{"compound": "monoclinic ZrO2", "space_group": "P21/c", "system": "Ir on Zr's site, charge +1, spin 1, about C1 symmetry, nucleus: Zr with 7 O at 2.02 to 2.37 Å, 3.43 Å from the atom with the most spin", "method": "PBEsol on HSE06 geometries", "remark": "hardly checked against measurements for such a metal; the ground state is unsure; the isotropic part is numerically unsure by about 3 MHz; the isotropic part lacks core polarization", "isotropic component of the ⁹¹Zr hyperfine tensor [MHz]": -6.03}